Calculated properties

Task: estimate the PBEsol result for the (100) face of HfO2 (hafnium oxide) in Pca2_1 (film thickness 5.2 Å).
Answer: ionization potential (IP) 7.44 eV

Task: estimate the PBE0@PBE result for ordered ZnS0.75Se0.25 (010) in Cm (film thickness 7.7 Å).
Answer: ionization potential (IP) 7.24 eV

Task: estimate the PBEsol result for In2GaP2As (010) in Imm2 (film thickness 8.2 Å).
Answer: ionization potential (IP) 5.01 eV

Q: What does HSE06 give for the (11-20) surface of KScO2 in R-3m (9.6 Å film)?
A: The ionization potential (IP) is 4.74 eV.

Q: What does HSE06@PBE give for the (110) surface of MgO in Fm-3m (13.4 Å film)?
A: The ionization potential (IP) is 5.98 eV.
Measurements on MgO (Fm-3m) find an ionisation energy of 6.7 eV (MIES).

Q: What does LDA give for the (11-20) face of ZnGeN2 (zinc germanium nitride) in R3m (film thickness 6.4 Å)?
A: The ionization potential (IP) is 5.93 eV.

Q: What does HSE06 give for Ge5Si (100) in Imm2 (film thickness: 6.0 Å, termination: H)?
A: The ionization potential (IP) is 5.06 eV.

Q: What does r2SCAN+rVV10 give for a 2D sheet of ordered In0.5Ga0.5Te in Pm (2 ML) (remark: doubtful)?
A: The ionization potential (IP) is 5.18 eV.

Q: What does PBEsol give for Mg2PCl (11-20) in P-6m2 (film thickness 4.5 Å)?
A: The ionization potential (IP) is 5.29 eV.

Q: What does LDA give for wurtzite aluminum nitride (11-20) in P6_3mc (film thickness 4.7 Å)?
A: The ionization potential (IP) is 5.59 eV.
Experimentally, AlN (P63mc) has an ionisation energy of 9.5 eV (air-exposed epitaxial film, unchanged after sputter and anneal, synchrotron ARUPS).

Q: What does HSE06+D3(BJ) give for CaMgH4 (100) in P2_1/m (film thickness 17.3 Å)?
A: The ionization potential (IP) is 6.48 eV.

Q: What does HSE06 give for a Cl-on-Se substitution (next to 1 Pt and 2 Zr) in a sheet of ZrPtS2Se2 (8.33% Cl-doped) (remark: doubtful)?
A: The ionization potential (IP) is 6.33 eV.

Task: estimate the PBE result for cristobalite silica (001) in P4_12_12 (film thickness 8.5 Å).
Answer: ionization potential (IP) 7.88 eV
As measured, SiO2 (amorphous) has an ionisation energy of 9.4 eV.

Q: What does LDA give for a 2D sheet of HfSSe in P3m1 (4 ML) (remark: doubtful)?
A: The ionization potential (IP) is 5.82 eV.

Q: What does HSE06 give for ordered InAs0.5Sb0.5 (11-20) in P3m1 (film thickness 9.0 Å)?
A: The ionization potential (IP) is 5.26 eV.

Task: estimate the r2SCAN+D3(BJ)-ATM result for a 2D sheet of ordered Sc2Se0.5S2.5 (remark: doubtful).
Answer: ionization potential (IP) 6.83 eV